| compound | space group | system | theory | surface energy per unit area [J/m²] |
|---|---|---|---|---|
| Mo2RuTe4 | P-1 | (010) surface, 13.9 Å film | PET-OMAD-S (machine-learned potential) | 0.29 |